First-principles data

Formula & Symmetry & System & Method & Remark & Result \\
\hline
Nb2Pt & #140 & - & MS-PBEl & - & near-Fermi-level density of states (DOS, window half-width ≈ 0.2 eV) 0.842 states/eV per atom \\
CsF6HfK & #149 & - & PET-MAD-S 1.6 (machine-learned potential) & - & mean atomic volume 22.9 Å³/atom \\
C2CdGe3 & #156 & pressurized to 5 GPa & PBEsol & without LO-TO splitting & highest optical phonon frequency at Γ 749 1/cm \\
Ni2Sn3 & #194 & - & r2SCAN & - & mass per unit volume 8.405 g/cm³; mean nearest-neighbour distance 2.587 angstrom; a 4.171 angstrom; cell parameter along the c axis 12.42 angstrom; average Sn-site bond length (first coordination sphere) 2.767 angstrom \\
AsPd5Zr & #123 & - & OFR2 & - & mean atomic volume 16.1 Å³/atom \\
AsRuTa & #216 & +3% (111) biaxial strain & B3PW91 & - & calculated direct gap Eg,dir 1.560 eV \\
In6Ir & #123 & +1.5% (110) biaxial strain & PET-MAD-S 1.6 (machine-learned potential) & - & mean atomic volume 24.1 Å³/atom \\
Al8AsP7 & #216 & - & GFN1-xTB (tight binding) & - & Voigt–Reuss–Hill shear modulus 36.65 GPa; Young's modulus (Voigt–Reuss–Hill average) 93.40 GPa; second-order elastic constant C11 101.5 GPa; second-order elastic constant C12 52.68 GPa; second-order elastic constant C44 48.17 GPa; VRH Poisson's ratio 0.274 \\
CuMg2Ni & #225 & - & HSE06 & - & compression modulus 80 GPa \\
BaCa2O6Se & #148 & - & PBEsol & - & mean atomic volume 14.1 Å³/atom \\
Sr4ZnCuO6 & C2/m & - & r2SCAN & - & mean bond length between the Sr site and its 7 nearest neighbours 2.602 angstrom \\
S5SeZr3 & #8 & - & rev-vdW-DF2 & doubtful: it includes the strain energy of another functional's geometry & E_f -1.69 eV/atom \\
NiAs-type BaO & P63/mmc & -3% biaxial strain in the (11-20) plane & rigid-ion Morse (force field) & - & strain energy per atom 11.18 meV per atom; avg. in-plane stress (+ = tension) -2.795 GPa \\
Al2AsSb & #31 & - & PBEsol & - & effective mass of electrons 0.34 mₑ \\
Cs4SeTe & #123 & - & mTASK & - & effective mass of electrons 0.69 mₑ \\
Mg3Pt2In & P4/mmm & - & PBEsol & without LO-TO splitting & highest optical phonon frequency at Γ 325 1/cm \\
Br6InY & #5 & - & HSE06+D3 & - & max. Γ phonon freq. (computed cell) 215.0 1/cm; ΔE_mix vs. C2/m InBr3 and C2/m YBr3 11.80 meV per atom \\
Cr4Ru & #87 & +1% (001) biaxial strain & HSE06 & - & near-Fermi-level density of states (DOS, window half-width ≈ 0.2 eV) 0.759 states/eV per atom; strain energy per atom 4.523 meV per atom; avg. in-plane stress (+ = tension) 5.894 GPa \\
CuPPtS2 & #36 & - & r2SCAN & - & E_f -0.56 eV/atom \\
Au2BrI & #101 & - & rVV10 & - & frequency of the lowest Γ-point optical mode (negative values denote imaginary frequencies) 20.77 1/cm \\
Al3As2N & #119 & +1.5% (001) biaxial strain & GW (G0W0 from r2SCAN) & - & calculated band gap 1.40 eV \\
AlGa2InP4 & #115 & +1% biaxial strain in (001), no Poisson relaxation & HSE06 & - & calculated band gap 2.17 eV \\
Al3GaSc4 & #8 & - & r2SCAN & - & mean atomic volume 20.0 Å³/atom \\
Hf2Nb3Pt & #166 & - & r2SCAN & - & mean atomic volume 19.0 Å³/atom \\